First-principles data

## clean W(110) surface, WCl5 adsorbed on a full inhibitor layer of (dimethylamino)trimethylsilane (bound by SiMe3(NMe2) → SiC5H14N* + ½ H2; 2.0 per nm²), less one molecule per cell,, A = 1.48 nm², P = 10 Pa
transition-state theory on rev-vdW-DF2//r²SCAN+rVV10 results
remark: not checked against measurements; with estimated vibrations
log10 of the equilibrium fractional coverage by the intact molecule, ignoring reactions (400 °C): 0.0

## a-Ta2O5 with a surface OH coverage of 4.7 per nm², MoO2Cl2 adsorbed on a full inhibitor layer of acetic acid (bound by AcOH + OH* → C2H3O2* + H2O; 3.9 per nm²), A = 1.27 nm², P = 10 Pa
transition-state theory on HSE06-D3(BJ)//r²SCAN+rVV10 results
remark: not checked against measurements; one patch of a glass that a learned potential made; the slab has a lower form; with estimated vibrations
log10 of the equilibrium fractional coverage by the intact molecule, ignoring reactions (400 °C): -4.2

## amorphous SiO2 with 4.1 OH per nm², bis(ethylcyclopentadienyl)ruthenium adsorbed on a full inhibitor layer of (diethylamino)trimethylsilane (bound by SiMe3(NEt2) + H* → SiC3H9* + C4H11N; 2.8 per nm²), less one molecule per cell,, 1.45 nm² cell, gas at 10 Pa
transition-state theory on r²SCAN+rVV10 results
remark: not checked against measurements; one patch of a glass that a learned potential made; the slab has a lower form; with estimated vibrations
log10 of the equilibrium fractional coverage by the intact molecule, ignoring reactions (250 °C): -7.3

## bare Ru(0001), (dimethylamino)dimethyl(octyl)silane adsorbed, 1.57 nm² cell, gas at 10 Pa
transition-state theory on rev-vdW-DF2//r²SCAN+rVV10 results
remark: this method missed its lab check on desorption; crowded by its periodic images
log10 of the equilibrium fractional coverage by the intact molecule, ignoring reactions (250 °C): 0.0

## bare Mo(110), Mo(C6H6)2 adsorbed on a full inhibitor layer of (dimethylamino)trimethylsilane (bound by SiMe3(NMe2) → SiC5H14N* + ½ H2; 2.0 per nm²), 1.54 nm² cell, gas at 10 Pa
transition-state theory on r²SCAN+rVV10 results
remark: not checked against measurements; a structure isn't fully relaxed; with estimated vibrations
log10 of the equilibrium fractional coverage by the intact molecule, ignoring reactions (250 °C): -7.1

## a-Al2O3 with a surface OH coverage of 7.2 per nm², H2 adsorbed on a full inhibitor layer of chlorotrimethylsilane (bound by SiMe3Cl + H* → SiC3H9* + HCl; 2.7 per nm²), A = 1.11 nm², P = 10 Pa
transition-state theory on optB88-vdW//r²SCAN+rVV10 results
remark: r2SCAN+rVV10 missed its lab check on layers' densities and losses; one patch of a glass that a learned potential made; the slab has a lower form
log10 of the equilibrium fractional coverage by the intact molecule, ignoring reactions (250 °C): -8.7

## bare Cu(111), tricarbonyl(trimethylenemethane)ruthenium adsorbed on a full inhibitor layer of ethanol (bound by EtOH → C2H5O* + ½ H2; 4.7 per nm²), less one molecule per cell,, 1.48 nm² cell, gas at 10 Pa
transition-state theory on rev-vdW-DF2//r²SCAN+rVV10 results
remark: not checked against measurements; the inhibitors move aside, over an unknown barrier; with estimated vibrations
log10 of the equilibrium fractional coverage by the intact molecule, ignoring reactions (250 °C): -10.0

## bare TiN(100) slab, tricarbonyl(trimethylenemethane)ruthenium adsorbed on a full inhibitor layer of trimethoxy(propyl)silane (bound by Si(nPr)(OMe)3 → SiC5H13O2* + CH3O*; 1.7 per nm²), A = 1.78 nm², P = 10 Pa
transition-state theory on optB88-vdW//r²SCAN+rVV10 results
remark: not checked against measurements; its electronic state is in doubt; with estimated vibrations
log10 of the equilibrium fractional coverage by the intact molecule, ignoring reactions (250 °C): -8.4

## clean Pt(111) surface, acetic acid adsorbed, A = 1.07 nm², P = 10 Pa
transition-state theory on optB88-vdW//r²SCAN+rVV10 results
remark: not checked against measurements; its electronic state is in doubt
log10 of the equilibrium fractional coverage by the intact molecule, ignoring reactions (250 °C): -6.1

## amorphous Si3N4 with 4.3 NH2 and 4.3 NH per 100 Å² of surface, bis(cyclopentadienyl)ruthenium adsorbed on a full inhibitor layer of butanal (bound by butanal → C4H8O*; 0.9 per nm²), A = 1.16 nm², P = 10 Pa
transition-state theory on HSE06-D3(BJ)//r²SCAN+rVV10 results
remark: not checked against measurements; one patch of a glass that a learned potential made; the slab has a lower form; with estimated vibrations
log10 of the equilibrium fractional coverage by the intact molecule, ignoring reactions (250 °C): -3.6

## amorphous TiO2 with 4.1 OH per nm², MoO2Cl2 adsorbed on a full inhibitor layer of butanethiol (bound by BuSH + OH* → C4H9S* + H2O; 2.7 per nm²), 1.46 nm² cell, gas at 10 Pa
transition-state theory on HSE06-D3(BJ)//r²SCAN+rVV10 results
remark: not checked against measurements; one patch of a glass that a learned potential made; with estimated vibrations
log10 of the equilibrium fractional coverage by the intact molecule, ignoring reactions (400 °C): -2.8

## Si(100)(2×1) saturated with one NH2/H pair per dimer (all NH2 on one side of the row), butanethiol adsorbed, A = 1.18 nm², P = 10 Pa
transition-state theory on r²SCAN+rVV10 results
remark: not checked against measurements
log10 of the equilibrium fractional coverage by the intact molecule, ignoring reactions (250 °C): -8.0

## amorphous HfO2 with 6.7 OH per nm², iodoethane adsorbed, 1.19 nm² cell, gas at 10 Pa
transition-state theory on r²SCAN+rVV10 results
remark: not checked against measurements; one patch of a glass that a learned potential made
log10 of the equilibrium fractional coverage by the intact molecule, ignoring reactions (250 °C): -5.0

## bare WC(0001), ending in W, aniline adsorbed, 0.88 nm² cell, gas at 10 Pa
transition-state theory on rev-vdW-DF2//r²SCAN+rVV10 results
remark: not checked against measurements
log10 of the equilibrium fractional coverage by the intact molecule, ignoring reactions (250 °C): 0.0

## model native oxide of Cu: Cu2O(100), bridging OH coverage 5.6 per nm², MoCl5 adsorbed on a full inhibitor layer of (dimethylamino)trimethylsilane (bound by SiMe3(NMe2) + H* → SiC3H9* + C2H7N; 2.8 per nm²), A = 1.43 nm², P = 10 Pa
transition-state theory on optB88-vdW//r²SCAN+rVV10 results
remark: not checked against measurements; its electronic state is in doubt; the adsorbed precursor is ionized, so this holds only at about one per cell; with estimated vibrations
log10 of the equilibrium fractional coverage by the intact molecule, ignoring reactions (400 °C): -6.0

## hydroxylated m-ZrO2(-111) slab carrying 4.5 bridging OH per nm², MoCl5 adsorbed on a full inhibitor layer of bis(dimethylamino)dimethylsilane (bound by SiMe2(NMe2)2 + H* → SiC4H12N* + C2H7N; 2.3 per nm²), A = 1.33 nm², P = 10 Pa
transition-state theory on optB88-vdW//r²SCAN+rVV10 results
remark: not checked against measurements; the reference layer relaxed to a lower form; with estimated vibrations
log10 of the equilibrium fractional coverage by the intact molecule, ignoring reactions (400 °C): -9.3